Computed values

compound & symmetry & case & method & energy measured from that of the R3m ordering with an unlike-pair fraction of 0% [meV atom⁻¹] \\
\hline
CdHg2Zn2Se5 & No. 160 & ordered R3m structure with 12% unlike-atom pairs & DFT-PBEsol & -0.461 \\